DFT results

With DFT-r2SCAN, we obtain for Rb2MgSiTe4 [I-42m] a lattice thermal conductivity along the most conductive direction at room temperature (BTE, r2SCAN) of 1.52 W/(m K).
Calculations on Zr6CuO [P-1] with Meep, on r²SCAN yield a dense-line contrast of the mask of 93.0 % and a reticle-induced offset in best focus between two pitches of 12.0 nm.
With r²SCAN, from the optical spectrum, we obtain for MnCoB3 [Cmcm] a plasma frequency of the Drude term of 2.93 eV.
With DFT-HSE06, we obtain for Hf3PtC [Cmcm] a calculated band gap of 0.00 eV.